{"formula": "LuAl₃", "sg": "Pm3̄m", "case": "native Al interstitial", "xc": "DFT-PBEsol", "remark": "not checked against measurements", "effective defect formation energy in the stoichiometric compound at 300 °C [eV]": 2.12}